r2SCAN+rVV10 predicts that InMo3S3 in P6_3/m has a crystallographic density Dx of 5.92 g/cm3, a formation energy with respect to competing phases of 41 meV atom⁻¹ and an E_coh per atom of 4.85 eV per atom.

r2SCAN+rVV10 gives MnGeBr4 in C2/m a crystallographic density Dx of 4.42 g/cm3, a formation energy with respect to competing phases of 10 meV atom⁻¹ and an E_coh per atom of 3.11 eV per atom.

r2SCAN+rVV10 predicts that silver tungsten sulfide (Ag2WS4) in I-42m has a crystallographic density Dx of 5.23 g/cm3, a formation energy with respect to competing phases of 106 meV atom⁻¹ and an E_coh per atom of 4.21 eV per atom.

r2SCAN gives thallium iridate pyrochlore a crystallographic density Dx of 11.24 g/cm3, a formation energy with respect to competing phases of -52 meV atom⁻¹, an E_coh per atom of 4.38 eV per atom and a DOS at EF of 0.28 per eV per atom.

r2SCAN gives In2GeS4 in C2/m a crystallographic density Dx of 4.57 g/cm3, a formation energy with respect to competing phases of 80 meV atom⁻¹ and an E_coh per atom of 3.48 eV per atom.

r2SCAN+rVV10 predicts that AgGa15Bi8P8 in C2 has a crystallographic density Dx of 6.36 g/cm3, a formation energy with respect to competing phases of 105 meV atom⁻¹, an E_coh per atom of 3.20 eV per atom and a DOS at EF of 0.19 per eV per atom.

r2SCAN predicts that Ca3MoO6 in P2_1/c has a crystallographic density Dx of 4.06 g/cm3, a formation energy with respect to competing phases of 8 meV atom⁻¹ and an E_coh per atom of 5.83 eV per atom.

r2SCAN gives Sr6CaZr(BO3)6 in R-3 a crystallographic density Dx of 4.11 g/cm3, a formation energy with respect to competing phases of -2 meV atom⁻¹ and an E_coh per atom of 6.47 eV per atom.